{"formula": "NiGe", "sg": "P63/mmc", "xc": "PET-OMat-S (machine-learned potential)", "lowest zone-center optical phonon frequency (negative if imaginary) [1/cm]": 162.4}